Q: What does r²SCAN+rVV10 give for a free-standing rutile (P42/mnm) TiO2(110) slab with 6 cation layers (2×1 surface cell, unpassivated surfaces, 2 Nd_Ti and 1 V_O per 38 Å² supercell, dopants in the first (outermost) cation layer) (remark: not checked against measurements)?
A: The mean CN_eff(Nd) is 6.3, the avg. bond length (Nd) is 2.401 Å, the mean Nd Bader charge is 2.18 e, the shortest Nd–Nd distance is 3.69 Å, the minimum Nd–oxygen vacancy separation is 0.70 Å and the mean per-bond change in bond vector at large distances from the dopants is 0.02 Å.